Within HSEsol, the (100) surface plane of TiNi3Al4 in #139 (9.7 Å thick) is found to have a magnetization M of 0.27 Bohr magnetons per atom. Within AM05, the (110) surface of Fe6PtPdNi2 in P4mm (7.5 Å film) is found to have a magnetization M of 1.94 Bohr magnetons per atom. Within DFT (r2SCAN), the (001) surface of NiCu in C2/m (15.4 Å film) is found to have a magnetization M of 0.22 Bohr magnetons per atom. The (110) surface of Ti4RuCoCu2 in P4mm (8.6 Å film) was studied in DFT (r2SCAN) (remark: doubtful), where its magnetization M equals 0.12 Bohr magnetons per atom. The (010) surface of Fe2Co2Al7 in C2/m (3.7 Å film) was studied in MS1, where its magnetization M equals 0.69 Bohr magnetons per atom. Within DFT (r2SCAN), the (110) surface plane of FeBiO4 in #109 (9.7 Å thick) is found to have a magnetization M of 0.50 Bohr magnetons per atom. MnFe3 in P63/mmc was studied in hybrid DFT (HSE06), where its magnetization M equals 3.29 Bohr magnetons per atom. Within HSEsol, a 2D sheet of VSn2S2Se4 in #8 (number of layers: 1) is found to have a magnetization M of 0.11 Bohr magnetons per atom. The (11-20) surface plane of TlNiGaF6 in #149 (7.8 Å thick) was studied in DFT-PBEsol, where its magnetization M equals 0.22 Bohr magnetons per atom. The (010) surface of Rh6NiAl5 in Cmmm (18.8 Å film) was studied in HISS, where its magnetization M equals 0.16 Bohr magnetons per atom. Within DFT-PBEsol, the (110) surface plane of Ru4FeAl5 in #123 (8.4 Å thick) is found to have a magnetization M of 0.22 Bohr magnetons per atom. Within r²SCAN+rVV10, the (100) surface of MoRh2Co in I4/mmm (3.8 Å film) is found to have a magnetization M of 0.48 Bohr magnetons per atom.